DFT results

formula, symmetry, functional, volume per atom [Å^3/atom]
ordered AlAs0.5Sb0.5, P-4m2, rSCAN, 26.1
ordered Mg0.25Hg0.75Te, R3m, r2SCAN+D4, 34.6
Hf2TiSe3Te3, P3m1, rVV10, 27.5
Y2B3C, Imm2, hybrid DFT (HSE06), 11.2